Cs2Cd2F4BrCl (I4mm); r²SCAN+D4 (remark: doubtful); hole effective mass (harmonic mean over directions) 3.285 m_e
Cd3MgTeS3 (Cm); HSEsol; hole effective mass (harmonic mean over directions) 0.401 m_e; shear modulus (VRH average) 17.72 GPa; Hill-averaged Young's modulus 48.20 GPa; maximum phonon frequency at Γ (simulation cell) 341.6 cm⁻¹; mixing energy relative to MgCd3Te4 and MgCd3S4 in the I-42m structure 24.05 meV per atom; Poisson's ratio ν_H in the Hill approximation 0.360